Within r²SCAN, the (21-34) surface of Mg3WO6 (R-3) is found to have a γ_surf of 1.27 J m⁻².
The (2-1-12) facet of trigonal V2C (vanadium carbide) (P-31m, No. 162) was studied in r²SCAN, where its γ_surf equals 3.31 J m⁻².
The (111) surface of TiVW2 (Fm-3m) was studied in r²SCAN, where its γ_surf equals 2.82 J m⁻².
Within r²SCAN, monoclinic Ga3AlTa2Sb2O16 (P2, No. 3) is found to have a ρ of 7.25 g/cm^3, a signed distance to the hull of all other phases (positive above) of 22 meV/atom and a cohesion energy of 5.59 eV/atom.
Within r²SCAN, cubic Ce6MgN8 (cerium magnesium nitride) (Fm-3m, No. 225) is found to have a ΔEf of -1.30 eV/atom.
tetragonal BaSr2TiO5 (barium strontium titanium oxide) (P4/ncc, No. 130) was studied in r²SCAN+U, where its K0 equals 74 GPa.
Within r²SCAN, the (111) facet of cubic Pt7Ge (platinum germanide) (Fm-3m, No. 225) is found to have a γ_surf of 1.48 J m⁻².
The (201) facet of orthorhombic Ta4PtZn2 intermetallic (Cmmm, No. 65) was studied in r²SCAN, where its electron work function equals 4.29 eV.
tetragonal RhBi intermetallic (P4/nmm, No. 129) was studied in r²SCAN, where its K0 equals 26 GPa.
Within r²SCAN, the (100) facet of monoclinic SiO2 (C2/c, No. 15) is found to have a γ_surf of 1.56 J m⁻². In experiments on SiO2 (amorphous), the mean surface energy is 0.26 J/m² (296 K, total surface energy (enthalpy), heat of solution).
Sc17Ti4Ta4C21 (P-1) was studied in r²SCAN, where its K0 equals 158 GPa.
Within r²SCAN+U, monoclinic LiNi2TiSi2O8 (Pc, No. 7) is found to have a ρ of 4.15 g/cm^3.